First-principles data

amorphous HfO2 with an OH density of 6.7 nm⁻², functionalized through Mo(cht)(CO)3 → Mo(cht)(CO)2* + CO, cht = cycloheptatriene, reaction Mo(cht)(CO)2* + H2 → MoH(CO)2(cht·H)*, 1.19 nm² surface unit cell, gas-phase pressure of 10 Pa | transition-state theory on ωB97M-V//r2SCAN+rVV10 (remark: not checked against measurements; a barrierless path may exist; a lower path may exist; one patch of a glass that a learned potential made; the precursor's own reaction is doubtful; the reference surface relaxed to a lower form; the saddle may be that of another motion; the surface rearranged as it relaxed) | log10 k_fwd (k_fwd in s⁻¹, adsorbed reactant) at 250 °C: -3.3